Simulation summary

At the HSE06 level, HgZnS2 (Cm, No. 8) shows a calculated least direct gap of 1.52 eV, a calculated band gap with spin-orbit coupling of 1.52 eV and a calculated least direct gap with spin-orbit coupling of 1.52 eV.